DFT results

PrAgGe (space group P63mc) was studied in r2SCAN, where its V/N equals 23.2 Å³/atom.
CuGa5O8 (space group F-43m) was studied in r2SCANh, where its calculated band gap equals 0.00 eV.
NiCrTe4 (space group P2/m) was studied in r2SCAN+rVV10, where its ΔH_f equals -0.29 eV/atom.
Within r2SCAN, the (100) surface of Ba(SCN)2 (space group C2/c) is found to have an electron affinity (semilocal DFT) of 2.46 eV and a semi-local DFT ionization potential (IP) of 6.84 eV.
Within HSE06, AlVO3 (space group R-3) is found to have a calculated direct band gap of 2.51 eV.
Within the study of doping limits (r2SCAN+rVV10, against HSE06's band edges), ZrS3 (space group P21/m) is found to have an n-type Fermi-level pinning position below the conduction band edge of -0.71 eV and a VBM-referenced Fermi energy at the hole-doping limit of -0.38 eV.
Within r2SCAN+rVV10, IrN2 (space group P21/c) is found to have a theoretical density of 13.39 g/cm3, a decomposition energy (negative if stable) of 256 meV atom⁻¹ and a cohesive energy E_c of 5.47 eV/atom.
Within r2SCAN, a (103)-oriented LaNi2SbAs surface (space group P4/nmm) (no spin) is found to have a surface energy of 1.05 J m-2.